Computed values

compound & system & theory & remark & solute segregation energy at the fracture surface, lowest-energy site of both surfaces, relative to a substitutional site in bulk Mo (negative means attraction to the surface) [eV] \\
\hline
In impurity at the Σ9 (221)[1-10] symmetric tilt grain boundary in body-centered cubic Mo & 0.89 nm² per solute atom & r2SCAN meta-GGA & not checked against measurements & -2.62 \\